{"formula": "4H-SiC", "case": "complex formed by a C antisite on the Si site and Cl replacing C (CSi–ClC), 4H polytype, charge 0, spin 1/2, on the hexagonal site of C and the quasi-cubic site of Si, about Cs symmetry, nucleus: C with 3 C at 1.60 to 1.61 Å, part of the defect, 4.25 Å from the atom with the most spin", "xc": "HSE", "smallest-magnitude principal component of the carbon-13 HFC tensor [MHz]": 2.53, "¹³C hyperfine tensor eigenvalue with the second-largest absolute value [MHz]": 2.60, "largest-magnitude principal value of the ¹³C hyperfine tensor [MHz]": 3.02, "part of the ¹³C hyperfine constant a_iso due to core-electron spin polarization [MHz]": 0.12}
{"formula": "non-polar Pbcn phase of Hf0.5Zr0.5O2 with 3.12% of the cations replaced by Sr and 6.25% by Ta", "case": "stress-free, one quasi-random Zr15Hf14Ta2SrO64 cell", "xc": "r²SCAN", "remark": "not checked against measurements", "relative energy (polar Pca2_1 phase = 0) [meV per formula unit]": 38.9}